Computed values

ZnBe₂Te₃ [Cc, No. 9]
functional: AMSET without the carriers' screening of phonons (r²SCAN's bands fitted to HSE06's, with spin-orbit coupling)
mobility of electrons at 300 K by AMSET: 185 cm²/(V s)
peak power factor with electrons at 300 K by AMSET: 17.1 μW/(cm K²)
Seebeck coefficient with 10¹⁹ electrons per cm³ at 300 K by AMSET: -279 μV/K
peak figure of merit with electrons at 300 K for an assumed lattice: 0.36
mobility of electrons at 300 K by AMSET along the second-best axis: 240 cm²/(V s)
rate at which polar phonons scatter electrons in the pure crystal at 300 K: 20.0 per ps

ScSbTe [Pnma, No. 62]
functional: HSEsol
calculated least direct gap: 0.78 eV
calculated band gap with spin-orbit coupling: 0.15 eV
density: 6.67 g/cm³
energy above competing phases: 41 meV/atom

hexagonal La₂O₂S [P3̄m1, No. 164], (011̄1) facet
functional: r²SCAN
surface energy: 0.63 J/m²

ZrNb₅C₆ [C2/m, No. 12], (101̄) facet
functional: r²SCAN
surface energy: 1.60 J/m²